First-principles data

CdZn2S3(100) (I-4m2, No. 119), 3.9 Å slab / PBE / ionisation energy 5.96 eV
BiSbSe3, 2D sheet / PBE+D3(BJ) / ionisation energy 5.53 eV
KNaF2(11-20) (R-3m, No. 166), 7.0 Å slab / HSE06@PBE / ionisation energy 7.72 eV
AlN (F-43m), (110) surface, 13.8 Å film / HSE06@PBE / ionisation energy 6.53 eV [measured: AlN (P63mc): ionisation energy = 9.5 eV (air-exposed epitaxial film, unchanged after sputter and anneal, synchrotron ARUPS)]
gallium antimonide (GaSb), (110) slab, 4.3 Å slab / LDA / ionisation energy 4.98 eV [measured: ionisation energy = 4.76 eV (single crystal, (110) face, photoelectric threshold)]
In2Al2N3P(010) (Cm, No. 8), 8.8 Å slab / PBE+D3(BJ) / ionisation energy 5.30 eV
CaZnF4 (Cmmm), (010) surface, 3.5 Å film / PBEsol / ionisation energy 6.57 eV
gallium arsenide (GaAs), (110) slab, 12.2 Å slab / RPBE / ionisation energy 4.87 eV [measured: ionisation energy = 5.5 eV (zinc blende, single crystal, (110) face, cleaved in UHV)]